Calculated properties

[r²SCAN] Ti2Nb3C [P-1]: heat of formation = -0.33 eV per atom
[r2SCAN+rVV10] Bi2RuO7 [C2/c]: heat of formation = -0.94 eV per atom
[HSE06] Fe2Ti2O7 [Cm]: heat of formation = -2.44 eV per atom
[r2SCAN+rVV10] BiSnCl5 [C2]: heat of formation = -1.22 eV per atom